First-principles data

r²SCAN gives Y2Ni3PtP4 in P-4m2 a CIE L* of 76, a CIELAB a* of 2, a CIE b* of 0.00 and a CIELAB chroma C* of 2.

r2SCAN+rVV10 gives Sr3SbSe4 in I4/mmm a V/N of 29.5 Å³ per atom.

r²SCAN predicts that K2B4O5(OH)4 in Pbcn has an O 2p PDOS per atom integrated over occupied states of 5.0 and a centre of gravity of the occupied O 2p states with respect to the top of the valence band of -2.85 eV.

HSE gives Na2LiMnH6 in Fm-3m a theoretical smallest direct gap of 2.92 eV.

r²SCAN predicts that Li3Sc3HfS8 in R-3m has a density of states effective mass for electrons of 0.76 m_0, an effective DOS Nc (T = 300 K) of 1.7e+19 per cm³, a splitting between the lowest and second-lowest conduction bands of 0.06 eV, a hole effective mass mh* of 0.77 m_0, a hole density-of-states effective mass of 2.1 m_0 and an effective valence band density of states (300 K) of 7.5e+19 per cm³.

r²SCAN gives Hf3Pd12Bi in P4/mmm an absorption cross section per particle volume (C_abs/V) for a small sphere immersed in water, 400 to 700 nm of 8.2 μm²/μm³ and an absorption cross section per particle volume (C_abs/V) for a small sphere immersed in water, 700 to 1350 nm of 3.1 μm²/μm³.

r2SCAN shifted to the HSE06 gap gives ordered Mg0.2Zn0.8Se in P3m1 a theoretical offset of the absorption onset above the band gap of 0.06 eV, a lowest photon energy with direct absorption coefficient α_dir ≥ 10 μm⁻¹ of 3.94 eV, an optical absorption coefficient for vertical transitions at a wavelength of 589 nm of 0.00 per μm and a theoretical maximum power conversion efficiency of a 0.5 μm thick solar cell from direct absorption of 10.8 %.

r²SCAN gives LaCrO4Br in C2/m a mh* along c of 0.40 m_0.

r2SCAN+rVV10 gives K3NpS4 in P2/c a net magnetic moment μ of 0.00 Bohr magnetons per atom.

r²SCAN predicts that Ba2Au3In6 in P-62m has a hyperbolic bandwidth of 0.00 eV and an average interband contribution to Im(ε) in the 800–2500 nm range of 44.

r2SCAN+rVV10 gives CaGa2Sb2 in P6_3/mmc an absorption cross section per particle volume (C_abs/V) for a small sphere immersed in water, 400 to 700 nm of 5.5 μm²/μm³ and an absorption cross section per particle volume (C_abs/V) for a small sphere immersed in water, 700 to 1350 nm of 0.68 μm²/μm³.

r²SCAN predicts that Y3RhPd2 in Cmmm has an interband ε2 at 3 eV of 6.6 and an interband ε2 at 5 eV of 9.6.

r²SCAN predicts that FrKAu2 in Amm2 has a first-neighbor distance r(Au–Au) of 2.88 angstrom, a distance between the nearest potassium and gold atoms of 3.36 angstrom and a distance between the nearest francium and gold atoms of 3.64 angstrom.

r²SCAN gives Li6O(PO4)Cl in F-43m a density of states effective mass for electrons of 0.58 m_0, an effective DOS Nc (T = 300 K) of 1.1e+19 per cm³, a splitting between the lowest and second-lowest conduction bands of 2.34 eV, a hole density-of-states effective mass of 42 m_0, an effective valence band density of states (300 K) of 6.9e+21 per cm³ and an energy separation between the two highest valence bands of 0.00 eV.

r²SCAN gives K3Y3RhO8 in R-3m a net magnetic moment μ of 0.00 Bohr magnetons per atom.

r²SCAN predicts that Ti4V2N3S3 in C2/c has a distance between the nearest titanium and nitrogen atoms of 2.07 angstrom, a distance between the nearest vanadium and nitrogen atoms of 2.12 angstrom and a distance between the nearest vanadium and sulfur atoms of 2.44 angstrom.

r²SCAN predicts that MgPdP in P21/m has a N(EF) of 0.42 per eV per atom.

r2SCAN+rVV10 gives Tl2Mn2SbSe6 in C2/m a Vzz(Sb) of -1.16 ×10²¹ V/m², an EFG asymmetry parameter η at the Sb site of 0.35, a modulus of the antimony nuclear quadrupole coupling e²Qq/h of 15.2 MHz and a highest Sb NQR frequency of 4.47 MHz.

r²SCAN predicts that V6MoAl in Amm2 has a first-neighbor distance r(V–V) of 2.52 angstrom, a distance between the nearest vanadium and molybdenum atoms of 2.60 angstrom and a distance between the nearest vanadium and aluminum atoms of 2.61 angstrom.

r2SCAN+rVV10 predicts that C14H10CdN12S2 in P2_1/c has an average Cd Bader charge of 1.28 e, an average C Bader charge of 0.58 e, an average N Bader charge of -0.94 e, an average H Bader charge of 0.14 e and an average S Bader charge of 0.16 e.

r2SCAN+U gives Ag2MnHCl6 in Pnnm a magnetization of 0.21 T.

r²SCAN predicts that Ti4Ru in R-3m has an absorption cross section per particle volume (C_abs/V) for a small sphere immersed in water, 400 to 700 nm of 9.7 μm²/μm³ and an absorption cross section per particle volume (C_abs/V) for a small sphere immersed in water, 700 to 1350 nm of 4.2 μm²/μm³.

r²SCAN gives Mg3CrN3 in P63/mmc an average QTAIM atomic volume of Mg of 5.5 Å³, an average QTAIM atomic volume of Cr of 16.3 Å³ and an average QTAIM atomic volume of N of 18.5 Å³.

r2SCAN+rVV10 gives C2H7GdO8S in P-1 a site-averaged Gd spin moment (incl. induced contributions) of 7 Bohr magnetons.